{"compound": "monoclinic SrAg₄In₈", "space_group": "C2/m, monoclinic", "method": "optB88-vdW", "average DOS within approximately ±0.4 eV of the Fermi level [states/eV per atom]": 0.337}
{"compound": "tetragonal MgPd₉Cu₂", "space_group": "P4/mmm, tetragonal", "system": "silver-on-copper substitution, 1 in 8", "method": "r²SCAN", "average DOS within approximately ±0.4 eV of the Fermi level [states/eV per atom]": 0.847}
{"compound": "hexagonal SrTa₄O₁₁", "space_group": "P6₃22, hexagonal", "system": "molybdenum-on-tantalum substitution (site 2 of 2), 1 in 8", "method": "r²SCAN+D3(BJ)-ATM", "total magnetization of the cell [Bohr magnetons]": 1, "maximum site-projected spin moment [Bohr magnetons]": 0.594}
{"compound": "tetragonal ordered Zr₀.₇₅Ti₀.₂₅Rh", "space_group": "P4/mmm, tetragonal", "system": "(110) slab, 8.8 Å film", "method": "r²SCAN", "electron work function [eV]": 3.89}